DFT results

| compound | symmetry | case | method | remark | result |
|---|---|---|---|---|---|
| VAlF5 | Immm | - | r2SCAN meta-GGA | - | E_f -3.48 eV/atom |
| Si5CGe4 | I-4 | - | HSE06 hybrid DFT | - | computed band gap 1.19 eV |
| Pb4SnS4Se | Cm | (010) surface, 4.2 Å film | DFT-LDA | - | conduction band minimum below the vacuum level 3.35 eV |
| Hf₄GaGeC₂ | P6̄m2 | - | HSE06 hybrid DFT | - | DOS near EF (about ±0.4 eV) 0.266 states/eV per atom |
| Cd₃Hg₂Se₅ (cadmium mercury selenide) | Cm | In_Cd center (site 2 of 2), 1 in 9 | HSE06 hybrid DFT | - | computed largest eigenvalue gap in the neighborhood of the Fermi level 0.595 eV; computed occupied-unoccupied gap 0.000 eV |
| TiMo₃Te₈ (titanium molybdenum telluride) | Cm | Vac_Te⁰ center (site 2 of 4), 24-atom cell, from the pure elements | HSE06 hybrid DFT | doubtful: it includes the strain energy of another functional's geometry | ΔEf 3.22 eV |
| Hf-Zr-Ir-Zn compound HfZrIr₄Zn₂ | P4/mmm | Ta_Zr center, 1 in 4 | DFT (PBEsol) | doubtful | DOS near EF (about ±0.4 eV) 0.400 states/eV per atom |
| MgMo₂Si₂ (magnesium molybdenum silicide) | P4/mbm | Ti_Mo center, 1 in 12 | HSE06 hybrid DFT | - | DOS near EF (about ±0.4 eV) 0.127 states/eV per atom |
| Si2C3 | Cm | neutral Si vacancy (site 4 of 4), 50-atom cell | revTPSS | - | total spin moment per cell 1.955 μB; maximum spin magnetic moment on a single atom 0.303 μB |
| AcGaF6 | R-3m | - | GAM | doubtful: it includes the strain energy of another functional's geometry | E_f -3.46 eV/atom |
| Li₂BeSiTe₄ | I4̄ | Co_Li center (site 1 of 2), 1 in 8 | PBEsol+SOC | - | total spin moment per cell 1.997 μB; maximum spin magnetic moment on a single atom 1.707 μB; largest single-atom μ_orb (magnitude) 0.370 μB |
| Hf2Nb2VC5 | R-3m | neutral V vacancy, 40-atom cell | r2SCAN meta-GGA | - | mean radial shift ⟨Δr⟩ of the defect's first neighbours (negative if inward) 0.058 angstrom; largest displacement of a host atom 0.069 angstrom |
| K₃CrH₆ (potassium chromium hydride) | Fm3̄m | - | r2SCAN+rVV10 | doubtful: it includes the strain energy of another functional's geometry | E_f -0.31 eV/atom |
| Ta-Nb-V compound TaNbV₁₀ | C2/m | - | HSE06 hybrid DFT | - | E_f 0.03 eV/atom |
| SrMg₂H₆ (strontium magnesium hydride) | P3̄1m | (101̄1) surface, 10.0 Å film | TASK | - | computed band gap 5.09 eV |
| Au4Si | C2221 | Sn substituting for Si, 1 in 6 | vdW-DF-C09 | doubtful: it includes the strain energy of another functional's geometry | substitution energy 0.73 eV |